formula & space group & system & functional & remark & result \\
\hline
amorphous InGaZnO4 (cooled at 270 K/ps) & - & Ga atom (neighbours O at 1.87, 1.88 and 1.91 Å; H at 1.52 Å; nearest metal Ga at 2.89 Å; 1.52 Å from the defect) at interstitial H (charge -1; as H on metal; nearest metals Ga at 1.5 Å, Zn at 2.5 Å, In at 2.6 Å, Zn at 2.9 Å and In at 3.3 Å) & LAK ΔSCF on r2SCAN geometries & not checked against measurements; a learned potential made the glass; usually not the lowest form at this charge; without the cell's charged background, about 0.2 eV higher per unit of positive charge & core-level Ga 2p binding-energy shift (relative to its element's mean in the defect-free film) -0.15 eV \\
β-Ga2O3 & C2/m & Cd on Ga's site, charge -1, on the Ga site with 6 O at 1.94 to 2.07 Å, atom: Ga with 6 O at 1.90 to 2.08 Å, 3.1 Å from the defect & PBEsol ΔSCF on r2SCAN geometries & such values missed their lab check, which had only other elements & core-level Ga 2p binding-energy shift (relative to the same site in the perfect crystal) -0.49 eV; core-level Ga 2p binding-energy shift (relative to the mean over Ga's sites in the perfect crystal) -0.56 eV \\